At the HSE06 level, a (001) slab of Au6Cu5In (thickness ≈ 13 Å, indexed as {110} in the underlying cubic cell, Pt substituted for the outermost Au) shows a work function φ of 4.96 eV.